Simulation summary

Task: estimate the HSE06 result for a neutral As vacancy defect (Vac_As) (site 2 of 3) in GaAl₅As₃Sb₃ [#6] (24-atom supercell, referenced to the pure elements) (remark: doubtful: it includes the strain energy of another functional's geometry).
Answer: formation enthalpy 4.23 eV

Task: estimate the HSE06 result for a neutral Cd vacancy defect (Vac_Cd) (site 1 of 3) in Cd₅ZnS₃Se₃ [#146] (24-atom supercell, referenced to the pure elements) (remark: doubtful: it includes the strain energy of another functional's geometry).
Answer: formation enthalpy 4.35 eV

Q: What does r2SCAN give for neutral interstitial F (Fᵢ) in CsScHgF₆ [#149] (27-atom supercell, referenced to the pure elements)?
A: The formation enthalpy is 0.17 eV.

Task: estimate the BLYP result for a neutral Cr vacancy in TiCrAl6 [P4/mmm] (32-atom cell, from the pure elements) (remark: doubtful: it includes the strain energy of another functional's geometry).
Answer: formation enthalpy 0.56 eV

Task: estimate the SevenNet-l3i5 (machine-learned potential) result for a neutral Cr vacancy defect (Vac_Cr) (8-fold site) in Cr₃Al₄ [#139] (35-atom supercell, Cr-rich conditions).
Answer: formation enthalpy 0.05 eV

Task: estimate the PBEsol result for a neutral Li interstitial in HMnNiO3 [Cmc21] (24-atom cell, from the pure elements).
Answer: formation enthalpy -0.40 eV

Task: estimate the PBEsol result for a neutral Ga vacancy defect (Vac_Ga) in MgPt₂Ga [#139] (32-atom supercell, referenced to the pure elements).
Answer: formation enthalpy 1.41 eV

Task: estimate the PBEsol+D3 result for a neutral Sb vacancy defect (Vac_Sb) (next to 3 Al and 1 Ga) in Ga₅Al₂As₅Sb₂ [#8] (42-atom supercell, referenced to the pure elements) (remark: doubtful: it includes the strain energy of another functional's geometry).
Answer: formation enthalpy 2.55 eV

Task: estimate the HSE06 result for a neutral Sc-on-Rh antisite (next to 6 Ga, 6 Rh and 2 Sc) in ScRh4Ga3 [Pmmm] (32-atom cell, from the pure elements) (remark: doubtful: it includes the strain energy of another functional's geometry).
Answer: formation enthalpy 1.94 eV

Q: What does MACE-MPA-0 (machine-learned potential) give for a neutral Hf vacancy defect (Vac_Hf) in HfNi₄Al₃ [#123] (32-atom supercell, referenced to the pure elements)?
A: The formation enthalpy is 2.55 eV.

Task: estimate the rVV10 result for a neutral Te-on-Sb antisite (Te_Sb) in trigonal Ge₄Sb₂Te₇ (52-atom supercell, referenced to the pure elements).
Answer: formation enthalpy 0.99 eV

Task: estimate the PET-MAD-S 1.6 (machine-learned potential) result for a neutral Y vacancy defect (Vac_Y) in Y₂Rh₃Cu [#166] (24-atom supercell, referenced to the pure elements).
Answer: formation enthalpy 2.58 eV